{"compound": "bixbyite Y2O3", "system": "yttrium-site aluminum paired with yttrium-site calcium (AlY–CaY)", "method": "DFT-HSE06", "remark": "the host may rearrange around Al_Y–Ca_Y(+1)", "E_b (Al_Y²⁺ + Ca_Y⁻ ⇌ (Al_Y-Ca_Y)⁺, positive if bound) [eV]": 0.83}
{"compound": "InP", "system": "phosphorus-site nitrogen paired with indium-site zinc (NP–ZnIn)", "method": "DFT-HSE06", "E_b (Fermi energy at the valence band edge, positive if bound) [eV]": -0.07, "E_b (Fermi energy at mid-gap, positive if bound) [eV]": -0.07, "E_b (Fermi energy at the conduction band edge, positive if bound) [eV]": -0.07, "E_b (neutral pair from neutral constituents, positive if bound) [eV]": -0.07}
{"compound": "monoclinic ZrO2", "space_group": "P2_1/c", "system": "zirconium-site scandium paired with zirconium-site silicon (ScZr–SiZr)", "method": "PBE0", "remark": "some electrons of Sc_Zr–Si_Zr(-2) may be the host's own", "E_b (Sc_Zr⁻ + Si_Zr⁻ ⇌ (Sc_Zr-Si_Zr)²⁻, positive if bound) [eV]": 0.14}
{"compound": "monoclinic ordered Hf0.5Zr0.5O2", "space_group": "Pc", "system": "zirconium-site aluminum paired with hafnium-site silicon (AlZr–SiHf), an ordered alloy", "method": "DFT-HSE06", "remark": "some electrons of Al_Zr–Si_Hf(-3) may be the host's own; some electrons of Si_Hf(-2) may be the host's own", "E_b (Fermi energy at the conduction band edge, positive if bound) [eV]": -0.05}
{"compound": "monoclinic HfO2", "space_group": "P2_1/c", "system": "hafnium-site titanium paired with hafnium-site zirconium (TiHf–ZrHf)", "method": "PBE0", "E_b (Ti_Hf⁺ + Zr_Hf⁰ ⇌ (Ti_Hf-Zr_Hf)⁺, positive if bound) [eV]": -0.01, "E_b (Ti_Hf⁰ + Zr_Hf⁰ ⇌ (Ti_Hf-Zr_Hf)⁰, positive if bound) [eV]": 0.01, "E_b (Ti_Hf⁻ + Zr_Hf⁰ ⇌ (Ti_Hf-Zr_Hf)⁻, positive if bound) [eV]": 0.02, "E_b (Ti_Hf²⁻ + Zr_Hf⁰ ⇌ (Ti_Hf-Zr_Hf)²⁻, positive if bound) [eV]": 0.06}
{"compound": "InGaZnO4", "space_group": "P2/m", "system": "vacancy of Ga next to interstitial H, an ordered alloy", "method": "PBE0", "remark": "v_Ga can rearrange into a lower defect", "E_b (V_Ga³⁻ + H_i⁺ ⇌ (V_Ga-H_i)²⁻, positive if bound) [eV]": 2.72}
{"compound": "4H-SiC", "system": "silicon on the carbon site paired with an interstitial nitrogen atom (Si_C–N_i)", "method": "DFT-HSE06", "remark": "Si_C–N_i can rearrange into a lower defect; N_i can rearrange into a lower defect", "E_b (Si_C⁰ + N_i⁺ ⇌ (Si_C-N_i)⁺, positive if bound) [eV]": 1.55, "E_b (Si_C⁰ + N_i⁻ ⇌ (Si_C-N_i)⁻, positive if bound) [eV]": -0.03}
{"compound": "wurtzite AlN", "space_group": "P63mc", "system": "C on N's site next to Ti on Al's site", "method": "DFT-r2SCAN", "remark": "C_N–Ti_Al(+4) may not be converged", "E_b (C_N³⁺ + Ti_Al⁺ ⇌ (C_N-Ti_Al)⁴⁺, positive if bound) [eV]": -0.86}